| Crystal | Space group | System | Theory | Minimum interatomic distance r$_{min}$ for Cl-Cl pairs [angstrom] | Shortest Cl–Ti distance [angstrom] | Shortest Cl–Si distance [angstrom] | Minimum interatomic distance r$_{min}$ for Ti-Ti pairs [angstrom] | Shortest Ti–Si distance [angstrom] | Minimum interatomic distance r$_{min}$ for Si-Si pairs [angstrom] |
|---|---|---|---|---|---|---|---|---|---|
| TiSi2 | Fddd | randomly placed Cl atoms on Si sites, 6.2 per 100 lattice sites, or 9% of the Si sites | PBEsol | 2.71 | 2.34 | 2.57 | 3.04 | 2.44 | 2.33 |